Task: estimate the r2SCAN+U shifted to the HSE06 gap result for LaVF5 (C2/c).
Answer: zero-frequency electronic refractive index 1.50, high-frequency dielectric constant 2.26, real refractive index (589 nm) 1.52, long-wavelength Δn 0.046, birefringence at 589 nm 0.056 and reciprocal dispersive power 36

Task: estimate the r2SCAN shifted to the HSE06 gap with spin–orbit coupling result for LaBiO2Se (P21/m, monoclinic).
Answer: zero-frequency electronic refractive index 2.58, high-frequency dielectric constant 6.67, real refractive index (589 nm) 2.82, long-wavelength Δn 0.109, birefringence at 589 nm 0.134 and reciprocal dispersive power 7.2

Q: What does r2SCAN shifted to the HSE06 gap give for K2Cu2ThS4 (C2/m, monoclinic)?
A: The zero-frequency electronic refractive index is 2.32, the high-frequency dielectric constant is 5.40, the real refractive index (589 nm) is 2.49, the long-wavelength Δn is 0.227, the birefringence at 589 nm is 0.314 and the direct absorption edge (α = 1 μm⁻¹) is 2.43 eV.

Q: What does r2SCAN+rVV10 shifted to the HSE06 gap give for Ag2TeCl6 (R-3, rhombohedral)?
A: The zero-frequency electronic refractive index is 2.20, the high-frequency dielectric constant is 4.85, the real refractive index (589 nm) is 2.33, the long-wavelength Δn is 0.095, the birefringence at 589 nm is 0.117 and the reciprocal dispersive power is 11.